formula & space group & theory & remark & formation enthalpy [eV atom⁻¹] & experimental value \\
\hline
VWTiRu & F$\bar{4}$3m, No. 216 & RPA@r2SCAN & - & -0.1 & - \\
Co$_{9}$Cu$_{2}$Pd & Immm, No. 71 & r²SCAN & - & 0.1 & - \\
CaAlSnH & P3m1, No. 156 & RPA@r2SCAN & - & -0.4 & - \\
NaCaIrH$_{6}$ & F$\bar{4}$3m, No. 216 & LDA & - & -0.7 & - \\
Ag2HOCl & P4mm & rVV10 & - & -0.5 & - \\
ZnAlCl$_{4}$ & P$\bar{1}$, No. 2 & optB88-vdW & doubtful: it includes the strain energy of another functional's geometry & -1.5 & - \\
SrBi$_{2}$S$_{4}$ & Cmcm, No. 63 & r2SCAN+D4 & - & -1.1 & - \\
gadolinium disilicate & C2/m, No. 12 & HSE06 & - & -3.3 & - \\
ordered Na$_{0.5}$Li$_{0.5}$AuPbTe$_{2}$ & P2, No. 3 & PBEsol & - & -0.4 & - \\
RbCa$_{3}$ZnPAs$_{2}$ & Pmm2, No. 25 & r²SCAN & - & -0.9 & - \\
InGa$_{5}$P$_{3}$As$_{3}$ & P3m1, No. 156 & r2SCAN+SOC & - & -0.4 & - \\
Li$_{2}$CdSnTe$_{3}$Se & Cm, No. 8 & PBEsol & - & -0.6 & - \\
V$_{2}$MoP$_{3}$ & R32, No. 155 & r²SCAN & - & -0.8 & - \\
dimagnesium titanate & Imma, No. 74 & r²SCAN & - & -3.1 & Mg2TiO4 (Fd-3m): formation enthalpy = -2164 kJ/mol (298 K) \\
Pb$_{2}$CdSe$_{2}$Te & P3m1, No. 156 & PBEsol & - & -0.4 & - \\
LaIrCuZn & R3m, No. 160 & MACE-MPA-0 (machine-learned potential) & - & -0.4 & - \\
Sc$_{3}$Cu$_{4}$Si$_{2}$ & P$\bar{6}$2m, No. 189 & LDA & - & -0.6 & - \\
ScInS$_{2}$ & P6$_{3}$/mmc, No. 194 & N12 & - & -1.2 & - \\
Hf$_{4}$C$_{3}$N & Pm$\bar{3}$m, No. 221 & MS2 & - & -1.3 & - \\
RhB$_{2}$ & Pmmn, No. 59 & HSE06 & doubtful: it includes the strain energy of another functional's geometry & -0.2 & - \\
ZrPt$_{4}$Sn & F$\bar{4}$3m, No. 216 & r²SCAN & - & -0.6 & - \\
Cd$_{3}$HgZn$_{2}$Te$_{6}$ & P3m1, No. 156 & PET-OMat-S (machine-learned potential) & - & -0.4 & - \\
AgSc$_{2}$In & P4/mmm, No. 123 & HSE06 & doubtful: it includes the strain energy of another functional's geometry & -0.4 & - \\
LaYMn2Co2P4 & C222 & PBEsol & - & -1.1 & - \\